compound; method; remark; result
monoclinic AlGa3N4(010) [wurtzite (11-20)]/hexagonal MoSe2(0001) stack; r2SCAN+rVV10; -; "work of interfacial separation 0.38 J m⁻²; shortest nearest-neighbor distance across the interface 3.00 Å; interface dipole (ID) 0.35 eV"
crystalline TiZr electrode on a-HfO2; r²SCAN; "a learned potential made the glass; this method failed its lab check"; effective work function 3.727 eV
1L-MoSe2 covered by a-P0.9Nb0.1O2.5; dielectric-dependent PBE0; "a learned potential made the glass; this method failed its lab check"; theoretical Eg of the dielectric 8.629 eV
amorphous Sm0.6Y0.4O1.5 on GaN; r2SCAN with hybrid band edges; "a learned potential made the glass; 4f levels left out"; valence band discontinuity ΔEv (positive if higher in GaN) 0.837 eV
cubic MgSc2S4(110)/cubic CdS(110) stack; r2SCAN+rVV10; -; "work of interfacial separation 0.63 J m⁻²; shortest nearest-neighbor distance across the interface 2.58 Å; interface dipole (ID) -0.01 eV"
hexagonal Mn5Ge3(10-10)/monoclinic La2SiO5(10-1) stack; r2SCAN+rVV10; this method failed a lab check: work of separation; work of interfacial separation 0.64 J m⁻²
hexagonal MoP(10-10)/cubic YbIn(110) stack; r2SCAN+rVV10; -; "work of interfacial separation 2.51 J m⁻²; shortest nearest-neighbor distance across the interface 2.73 Å; Φ(MoP) − Φ(YbIn) 1.73 eV"
trigonal Ta2N(10-10)/cubic Bi4Si3O12(100) interface; r2SCAN+rVV10 with HSE06 band edges; this method failed a lab check: a barrier's change between two metals on one substrate; φBp 2.76 eV
Ge(111)/Nb3Rh interface; r²SCAN; -; interfacial energy per unit area (γ_int) 0.47 J m⁻²
monoclinic InNbO4(110)/trigonal Se(10-10) stack; r2SCAN+rVV10; -; "work of interfacial separation 0.41 J m⁻²; shortest nearest-neighbor distance across the interface 2.79 Å; interface dipole (ID) 0.60 eV"
rhombohedral Sb(0001)/tetragonal Sr3Ti2O7(001) interface; r2SCAN+rVV10 with HSE06 band edges; this method failed a lab check: a barrier's change between two metals on one substrate; "φBn 2.62 eV; φBp 0.83 eV"
orthorhombic FeP2(101) grown on tetragonal BaTiO3(100); r2SCAN+rVV10 with HSE06 band edges; -; "valence band discontinuity ΔEv (positive if higher in FeP2) 1.98 eV; conduction band discontinuity ΔEc (positive if higher in FeP2) 0.31 eV"
cubic ZnSe(110) grown on tetragonal CuInS2(110); r2SCAN+rVV10; -; valence band discontinuity ΔEv (positive if higher in ZnSe) -0.68 eV
cubic PrHg(100)/orthorhombic BiCuS2(001) stack; r2SCAN+rVV10; this method failed a lab check: work of separation; work of interfacial separation 3.33 J m⁻²
β-Ga2O3(001)/Al interface; r²SCAN; -; interfacial energy per unit area (γ_int) -2.60 J m⁻²
P-6m2 MoC(11-20) on Pcca BiGaO3(001); r2SCAN+rVV10; this method failed a lab check: work of separation; work of interfacial separation 2.21 J m⁻²